Simulation summary

## EuFe6Ge4Si2 in Cmcm
PBE+U results
maximum atom-resolved spin moment: 6.710 μ_B

## RbMn2F6 in No. 74
r²SCAN results
maximum atom-resolved spin moment: 4.470 μ_B

## vanadium(IV) telluride (VTe2), atomically thin sheet, on the lattice of MoTe2
LDA results
maximum atom-resolved spin moment: 0.722 μ_B

## Ni3Al2 in No. 123, +1.5% biaxial strain in the (001) plane
GGA-PBE results
remark: doubtful
maximum atom-resolved spin moment: 0.189 μ_B

## MnGeO3 in R3c, at 5 GPa
GGA-PBEsol results
remark: not the ground state
maximum atom-resolved spin moment: 4.325 μ_B
measured: MnGeO3 (orthopyroxene (enstatite type), Pbca) at ambient pressure: ordered moment 4.04 μB (for Mn, 4.2 K, second Mn sublattice, neutron diffraction)

## CaMgMn2Bi4 in No. 25
LDA results
maximum atom-resolved spin moment: 3.274 μ_B

## BaPbFeBiO6 in F-43m, spins alternating (001) planes
r²SCAN results
maximum atom-resolved spin moment: 3.172 μ_B

## RbMnBO3 in P213
PBE+U results
maximum atom-resolved spin moment: 4.620 μ_B

## Sb2FeGaO6 in No. 146, -4.5% biaxial strain in the (0001) plane
GGA-PBE results
maximum atom-resolved spin moment: 3.912 μ_B
strain energy Es: 44.09 meV/atom
avg. in-plane stress (+ = tension): -12.50 GPa

## MnWSb2 in No. 164, at 6 GPa
LAK results
maximum atom-resolved spin moment: 3.176 μ_B

## CdMnCl4, atomically thin sheet, +2.4% biaxial strain in its plane
GGA-PBE results
maximum atom-resolved spin moment: 4.480 μ_B

## Pb4MnAs3O13 in R3m
r²SCAN results
maximum atom-resolved spin moment: 3.790 μ_B